rhombohedral ordered Mg0.5Cd0.5O [#166] by G₀W₀@r2SCAN (with r2SCAN's spin-orbit coupling added) → computed minimum direct band gap (G0W0+SOC) 3.95 eV, computed G₀W₀+SOC gap difference Eg(direct) − Eg(fundamental) 0.55 eV
ZnBe2S3 [Fdd2] by G₀W₀@r2SCAN (with r2SCAN's spin-orbit coupling added) → computed minimum direct band gap (G0W0+SOC) 4.72 eV, computed G₀W₀+SOC gap difference Eg(direct) − Eg(fundamental) 0.00 eV